Simulation summary

Cl6 Mn1 Sn1 Tl2(11$\bar{2}$0) (space group R$\bar{3}$, No. 148), 11.1-Å-thick slab by r2SCAN (remark: not the ground state; doubtful: it includes the strain energy of another functional's geometry) => E$_{surf}$ 0.11 J/m^2